Compound & Space group & System & Theory & Result \\
\hline
Cu$_{3}$PSe$_{2}$S$_{2}$ & Pmn2$_{1}$ & hydrogen interstitial defect & the study of a defect in DD-RSH-CAM (with r²SCAN's lattice and size correction) & defect's donor level by DD-RSH-CAM, below the conduction-band bottom 1.19 eV; defect's acceptor level by DD-RSH-CAM, above the valence-band top 1.06 eV; defect's deepest level by DD-RSH-CAM, from the nearer band edge 1.06 eV; formation energy of interstitial H⁺ at the valence-band top, from H2 gas, by DD-RSH-CAM 1.01 eV \\
Li$_{2}$CdGeO$_{4}$ & Pmn2$_{1}$ & hydrogen interstitial defect & the study of a defect in DD-RSH-CAM (with r²SCAN's lattice and size correction) & defect's donor level by DD-RSH-CAM, below the conduction-band bottom 0.44 eV; defect's acceptor level by DD-RSH-CAM, above the valence-band top 5.71 eV; defect's deepest level by DD-RSH-CAM, from the nearer band edge 0.44 eV; formation energy of interstitial H⁺ at the valence-band top, from H2 gas, by DD-RSH-CAM -3.49 eV \\
LiMgAs & F-43m & Ge on As's site & the study of a defect in DD-RSH-CAM (with r²SCAN+rVV10's lattice and size correction) & defect's donor level by DD-RSH-CAM, below the conduction-band bottom 1.81 eV; defect's acceptor level by DD-RSH-CAM, above the valence-band top 0.76 eV; defect's deepest level by DD-RSH-CAM, from the nearer band edge 0.76 eV \\
CaAg2SiS4 & I222 & interstitial H & the study of a defect in DD-RSH-CAM (in r²SCAN+rVV10's lattice) & defect's donor level by DD-RSH-CAM, below the conduction-band bottom 1.32 eV; defect's acceptor level by DD-RSH-CAM, above the valence-band top 0.62 eV; defect's deepest level by DD-RSH-CAM, from the nearer band edge 0.62 eV \\